DFT results

When Sb incorporated on the Te sublattice (site 1 of 5) in trigonal ScGe2InTe5 (P3m1) (doped with 5% antimony) is calculated with rev-vdW-DF2 (remark: doubtful: the average over energy may be far from the value at the Fermi level itself, and can even change the other way), the near-Fermi-level density of states (DOS, window half-width ≈ 0.4 eV) is 0.364 states/eV per atom.
We ran r2SCAN on B incorporated on the Si sublattice in willemite-II trisilicon tetranitride (I-43d) (site fraction 1/12) and found that its total spin moment ms of the cell is 1 Bohr magnetons and its largest local spin magnetic moment μ_spin is 0.044 Bohr magnetons.